DFT results

When orthorhombic Ca2CuLaSe4 (Cmcm, no. 63) is calculated with r2SCAN+rVV10, the field gradient Vzz (Ca) is 0.69 ×10²¹ V/m², the field gradient's asymmetry (Ca) is 0.35, the quadrupole coupling size (Ca) is 0.676 MHz, the highest NQR line (Ca) is 0.143 MHz, the field gradient Vzz (La) is -9.22 ×10²¹ V/m² and the field gradient's asymmetry (La) is 0.58.
When the 193Ir Mössbauer spectrum of Y2IrGa3 (P63/mmc) is calculated with r²SCAN, the isomer shift against Ir metal (Ir) is -0.07 mm/s.
We ran r²SCAN on Sr3Ag2Sc2O5S2 (I4/mmm) and found that its hole mass (in the ab plane) is 0.89 m_e.
When Lu2Ni3Si5 (Ibam) is calculated with r²SCAN, the interband ε2 (3 eV) is 16 and the interband ε2 (5 eV) is 11.